Calculated properties

Formula	Symmetry	Case	Method	Remark	Result
MgCdZn<sub>2</sub>Se<sub>4</sub>	Cm, monoclinic	(010) facet, 10.3 Å thick layer	DFT-HSE06	-	specific surface energy 0.4 J/m²
TiV<sub>3</sub>O<sub>8</sub>	Pm, monoclinic	neutral vanadium vacancy (Vac<sub>V</sub>) (site 1 of 3), pure-element reservoirs, 24-atom supercell	r2SCAN+rVV10	doubtful: it includes the strain energy of another functional's geometry	ΔE<sub>f</sub> 5.6 eV
Heusler TiCo<sub>2</sub>Al	Fm-3m, cubic	tantalum incorporated on the cobalt sublattice (Ta<sub>Co</sub>), 6.25% Ta substitution	DFT-PBEsol	-	mean density of states in a window of roughly ±0.4 eV centred on E<sub>F</sub> 0.694 states/eV per atom; spin polarization near the Fermi level 14.08 %; total spin magnetic moment of the cell 4.101 μB; max. atomic spin moment m<sub>s</sub> 0.536 μB
CaCuO<sub>2</sub>	Cmmm, orthorhombic	(110) facet, 13.5 Å thick layer	HISS	doubtful: it includes the strain energy of another functional's geometry	specific surface energy 1.4 J/m²
La4Pd2Ag5	P2/m	(001) surface, 8.9 Å film	DFT-PBEsol	-	work function Φ 3.8 eV
V<sub>2</sub>Co<sub>5</sub>Ni	I4/mmm, tetragonal	-	DFT-PBEsol	-	net magnetization 0.1 μB/atom
Al<sub>8</sub>N<sub>7</sub>P	Cm, monoclinic	silicon incorporated on the nitrogen sublattice (Si<sub>N</sub>) (site 1 of 7), substitution level 1/14	DFT-HSE06	-	computed widest band gap in the vicinity of the Fermi level 0.776 eV; computed energy gap between occupied and unoccupied states 0.776 eV; total spin magnetic moment of the cell 1 μB; max. atomic spin moment m<sub>s</sub> 0.181 μB
Ti<sub>3</sub>AlC	Pm-3m, cubic	arsenic incorporated on the aluminum sublattice (As<sub>Al</sub>), 25% As substitution	DFT-r2SCAN	-	a-axis length 4.154 Å; average nearest-neighbor distance at the 12-coordinate dopant site 2.954 Å; relative change in mean atomic volume -0.959 %